When a zirconium atom occupying a tantalum lattice site in TiWTaC₃ (space group I4mm) (1 in every 5 substituted) is calculated with DFT-PBE, the N(E) within ~0.4 eV of EF is 0.345 states/eV per atom.
We ran revTPSS on Re2C (space group P63/mmc) and found that its N(E) within ~0.4 eV of EF is 0.263 states/eV per atom.
We ran r2SCAN+rVV10 on LiCoSc₂ (space group Fm3̄m) and found that its N(E) within ~0.4 eV of EF is 0.628 states/eV per atom.
We ran DFT-PBE on MgSn₂ZnO₄ (space group P4/mmm) and found that its N(E) within ~0.4 eV of EF is 0.170 states/eV per atom.